## Ti in P6_3/mmc, Cr_Ti at the prismatic ⟨a⟩ edge dislocation, 1/3⟨11-20⟩(1-100) slip system, line direction ξ = [0001], 1 defect per 9.2 Å of line length
DFT-PBEsol results
remark: the same calculation in r2SCAN missed its lab check in other metals
dislocation binding energy E_b (E_b > 0 means attraction): 0.78 eV

## Al3Sc in Pm-3m, Cr migration by the vacancy mechanism, on Al's site, paired with a vacancy of Al
optB86b-vdW on r2SCAN geometries results
remark: not checked against measurements; activation energies built on it missed their lab check
migration barrier in all three dimensions: 1.23 eV
energy of the highest solute–vacancy exchange transition state above the lowest-energy solute–vacancy pair: 1.23 eV

## amorphous HfO2 with 6.7 OH per nm², reaction O-H* + HfCp(OMe)3 → O-Hf(OMe)3* + CpH (HfCp(OMe)3 = (cyclopentadienyl)trimethoxohafnium), 1.19 nm² cell
r2SCAN+rVV10 results
remark: this method missed its lab check on barriers; one patch of a glass that a learned potential made
activation barrier relative to the adsorbed state: 1.24 eV
ΔE_TS (vs. separated reactants): -1.66 eV

## aqueous species Pb(NH3)4(H2O)²⁺, roughly square pyramidal, singlet
B3LYP-D4/C-PCM with no outer waters results
largest harmonic vibrational wave number ν̃: 3845 cm^-1

## Ir(111) surface under thermal ALD of Ir with IrCl3, CH3CH2I and H2 supplied in turn, doses: 10 Pa for 2 s then 100 Pa for 10 s then 100 Pa for 10 s, with 5 s purges
a mean-field microkinetic model on r2SCAN+rVV10//rev-vdW-DF2 (worse than guessing on published processes) results
remark: this model missed its lab check
minimum ALD-window substrate temperature (50–400 °C scanned): 100 °C
ALD window upper limit (scan range 50–400 °C): 275 °C

## amorphous oxide with a metal composition of In:Ga:Zn = 3:1:2, Zn atom (bonded to 5 O at 1.96 to 2.21 Å), quenched structure 6, no defects
LAK on r2SCAN geometries results
remark: such values missed their lab check; a learned potential made the glass
C_Q(⁶⁷Zn): -18.9 MHz

## amorphous In-Ga-Zn oxide (In:Ga:Zn = 2:1:1), O atom (neighbours Zn at 2.05 Å (which has 4 O), In at 2.08 Å (5 O), In at 2.20 Å (5 O), In at 2.36 Å (6 O); 2.45 Å from the defect) at interstitial H (charge 0; as H on metal; nearest metals Zn at 1.7 Å, In at 2.1 Å, Zn at 2.6 Å, In at 2.8 Å and In at 3.0 Å)
HSE06 on r2SCAN geometries results
remark: a learned potential made the glass; the structure isn't a minimum in HSE06; this form is never the stable one in HSE06
¹⁷O a_iso: -30.7 MHz
smallest-magnitude ¹⁷O A-tensor principal component: -1.6 MHz
¹⁷O hyperfine coupling A_yy (intermediate-magnitude principal value): -1.9 MHz
largest-magnitude principal value of the ¹⁷O hyperfine tensor: -88.6 MHz

## Pca2₁ HfO2 with In on 6.25% and Nb on 6.25% of the cation sites, cell relaxed to zero stress, single Hf28In2Nb2O64 SQS, lowest-energy polarization inversion path found with no imposed uniformity, 32 f.u.
HSE06 on r2SCAN+rVV10 geometries results
remark: not checked against measurements
switching barrier E_b: 60.4 meV per formula unit

## bare Ru(0001) surface, surface Ru atom (bonded to 9 Ru, and to C of the adsorbate; level with the adsorbate-free surface's top heavy atom; one of 3 alike) beside intact adsorbed CH3, θ = 0.99 nm⁻²
r2SCAN on r2SCAN+rVV10 geometries results
Q_Bader of Ru (ground state): 0.06 e
net Bader charge of the core-ionized ruthenium atom, core-hole charge included: -0.22 e

## Si-Ge bond oxidation in an aqueous medium with H2O2 as the oxidizing agent (SiGe represented by a SiH2(OH)-GeH3 cluster), reactants plus 3 explicit H2O, etchant conc. 1 M, multistep oxidative route
PBE0-D3(BJ)/SMD//B3LYP-D4 results
remark: this method missed its lab check
ΔG of the reactant complex vs. separated reactants (25 °C): 20.1 kJ/mol
ΔG of the first intermediate (adduct) vs. separated reactants at 25 °C: 79.6 kJ/mol
Gibbs free energy change from the separated reactants to the second intermediate, an adduct, at 25 °C: 41.0 kJ/mol
Gibbs energy of the third transition state relative to the separated reactants (Ge-O forms, Si-Ge breaks, O-O breaks and H transfer, 25 °C): 72.9 kJ/mol
ΔG(separated reactants → product complex) at 25 °C: -428.7 kJ/mol

## single Sb adatom at a close-packed step on the Mo(110) surface
r2SCAN+rVV10 results
remark: the slab's magnetism may be an artefact
energy at the lower step edge relative to the terrace: -0.504 eV

## F-covered amorphous SiO2 (4.1 F atoms/nm²), reaction Si* + F* + H2(g) → SiH* + HF(g) at a top Si atom (originally bonded to 3 O and 1 F), in-plane supercell area: 1.45 nm2
rev-vdW-DF2//r2SCAN+rVV10 results
remark: not checked against measurements; one patch of a glass that a learned potential made
reaction energy ΔE for taking up the ligand: 1.31 eV

## NH3* + Cl* → NH2* + HCl* on Si-terminated RhSi(011) (MnP-type, b < a < c)
r2SCAN+rVV10//rev-vdW-DF2 results
remark: not checked against measurements
Δ_rE for separately adsorbed species: 1.41 eV

## CH3CH(CH3)NH on Si-terminated NiSi2(111)
r2SCAN+rVV10//rev-vdW-DF2 results
remark: the same calculation in rev-vdW-DF2 missed its lab check
formation energy taking CH4(g), NH3(g) and H2(g) as reference states: 1.13 eV

## CuAu-ordered GaAlAs2 in P-4m2, H on As's site, an ordered alloy
G₀W₀@r2SCAN + r2SCAN relaxation energies results
remark: not converged with the cell's size; not checked against measurements
transition level (2+/0) above E_v: 0.77 eV
transition level (0/2-) above E_v: 1.48 eV

## exchange reaction MoO2I2(g) + AlH3(g) → MoH(O)2I(g) + AlH2I(g)
collision theory for hard spheres 5 Å across results
remark: not checked against measurements; no saddle was found, and the real rate may be far lower; one step's saddle wasn't found in DFT; the pair may be trapped as a complex
log10 of an upper bound on the high-pressure-limit rate coefficient in cm³ molecule⁻¹ s⁻¹ at 100 °C: -9.4
log10 of an upper bound on the high-pressure-limit rate coefficient in cm³ molecule⁻¹ s⁻¹ at 200 °C: -9.3
log10 of an upper bound on the high-pressure-limit rate coefficient in cm³ molecule⁻¹ s⁻¹ at 300 °C: -9.3
log10 of an upper bound on the high-pressure-limit rate coefficient in cm³ molecule⁻¹ s⁻¹ at 400 °C: -9.3